Simulation summary

At the HISS level, O interstitial in amorphous Ga-Zn-O (Ga:Zn = 2:1) (site whose q = 0 relaxed structure is a peroxide, cation distances 1.94 Å (Ga) and 1.96 Å (Ga) for one O, 1.89 Å (Ga) and 2.33 Å (Zn) for the other) (remark: a learned potential made the glass; not checked against measurements, and a related check on crystals missed; a single hole may be bound too weakly; one site in one model) shows a transition level below conduction band (0/-1) of 2.05 eV, a transition level below conduction band (-1/-2) of 2.18 eV, a transition level above valence band (0/-1) of 1.75 eV and a transition level above valence band (-1/-2) of 1.61 eV. According to DFT-HSE06, oxygen vacancy in amorphous InGaZnO$_4$ (cooling rate 3 K/ps) (structure 4, 168 atoms per cell) (remark: a learned potential made the glass; not checked against measurements; the RPA puts such levels lower in energy) has a transition level below conduction band (+2/0, between each charge's most stable site) of -0.49 eV. According to HSE06 (relaxed in HSE06), O interstitial in amorphous In-Ga-O (In:Ga = 3:1) (site with a peroxide local minimum at q = 0, O–cation distances 2.20 Å (In) and 2.24 Å (In) at one end, 1.89 Å (Ga) and 2.14 Å (In) at the other) (remark: a learned potential made the glass; not checked against measurements, and a related check on crystals missed; the RPA puts such levels lower in energy; one site in one model) has a transition level below conduction band (0/-2) of 0.60 eV. At the HISS level, amorphous In-Ga-O (In:Ga = 1:1) containing one interstitial O$_2$ molecule (site bordering a void, geometry at charge 0: spin-triplet O$_2$, both O atoms without metal bonds) (remark: a learned potential made the glass; not checked against measurements, and a related check on crystals missed; one site in one model; includes a lasting rearrangement of the glass) shows a transition level below conduction band (0/-2) of 1.14 eV and a transition level below conduction band (-1/-2) of 1.40 eV.